First-principles data

Formula  System  Theory  Remark  Result
amorphous Ta2O5 with 4.7 OH per nm²  surface O atom (bonded to H and 3 Ta; 2.5 Å below the adsorbate-free surface's top heavy atom) beside intact adsorbed pyridine, coverage 0.79 per nm²  r2SCAN on r2SCAN+rVV10 geometries  one small patch, and a learned potential made the glass; the surface is metastable, as it has a lower form  ground-state Bader charge of O -1.32 e; Bader charge on O in the core-hole state, including the charge of the hole -0.86 e
the reaction HCOOH* → HCO* + OH* on Ru(0001) precovered with 1.3 hfac per nm²  1.59 nm² cell, hfac: hexafluoroacetylacetonate  r2SCAN+rVV10//rev-vdW-DF2  the same calculation in rev-vdW-DF2 missed its lab check on clean surfaces' barriers  Ea,rev (from separately adsorbed products) 0.85 eV
the aqueous reaction HF + Ga(OH)2(NHGaF2(H2O))(H2O) → Ga(OH)2(NH2)(H2O) + GaF3(H2O)  undissociated molecules at 1 mol/L in pure water, no explicit solvent  ωB97M-V/SMD//B3LYP-D4  checked against only a few measurements; the continuum hydrates HF too weakly  Gibbs free energy of reaction at 25 °C -34.6 kJ mol⁻¹; electronic reaction energy -17.2 kJ mol⁻¹
Al[CH3CH(CH2)CH3]3Cl adsorbate on the Al-terminated Ni2Al3(10-11) slab  -  r2SCAN+rVV10//rev-vdW-DF2  the same calculation in rev-vdW-DF2 missed its lab check  ΔE_form (ref. Al(s), CH4(g), HCl(g), H2(g)) 5.22 eV